{"compound": "(010)-oriented orthorhombic GeSiO₄ surface", "space_group": "Cmmm, no. 65", "system": "12.3 Å film", "method": "DFT (PBE)", "remark": "doubtful: it includes the strain energy of another functional's geometry", "surface energy [J/m2]": 0.88}
{"compound": "(010)-oriented orthorhombic SnSiO₄ surface", "space_group": "Cmmm, no. 65", "system": "15.9 Å film", "method": "PBE0@PBE", "ionization energy [eV]": 8.81}